- Sr2Fe3O5 (Cmmm): PBEsol+SOC DOS near EF (about ±0.2 eV) 0.588 states/eV per atom, max. atomic spin moment ms 3.062 μ_B, largest orbital moment magnitude on any atom 0.037 μ_B
- LaIrBiO6 (P312): PBEsol+U DOS near EF (about ±0.2 eV) 0.509 states/eV per atom, spin polarization near the Fermi level -53.82 %, max. atomic spin moment ms 0.608 μ_B
- HfNbC2 (R3m), at the lattice parameters of TiNbC2: GGA-PBEsol DOS near EF (about ±0.2 eV) 0.434 states/eV per atom, mean carrier speed at the Fermi energy 3.371 10⁵ m/s
- Ti2Ge (I4/mcm): DFT-LDA DOS near EF (about ±0.2 eV) 0.531 states/eV per atom
- Mo4CuGa (I422): PBEsol+SOC DOS near EF (about ±0.2 eV) 0.671 states/eV per atom
- ZrPt2Cu (I4/mmm): GGA-PBEsol DOS near EF (about ±0.2 eV) 0.388 states/eV per atom, mean carrier speed at the Fermi energy 5.542 10⁵ m/s, arithmetic mean of the Voigt and Reuss shear moduli 81.84 GPa, modulus of elasticity (Hill average) 217.9 GPa, elastic stiffness c11 272.6 GPa, elastic stiffness c12 187.3 GPa
- ScGaAl (P-6m2): r²SCAN DOS near EF (about ±0.2 eV) 0.359 states/eV per atom, mean carrier speed at the Fermi energy 5.874 10⁵ m/s, direction-averaged ωp 4.705 eV, intraband plasma frequency ωp (E ∥ ab) 3.913 eV, intraband plasma energy for polarisation parallel to the c axis 5.982 eV, directionally averaged resistivity–mean free path product 15.30 10⁻¹⁶ Ω m²
- Ti2CCl2 (P-3m1): DFT-LDA DOS near EF (about ±0.2 eV) 0.334 states/eV per atom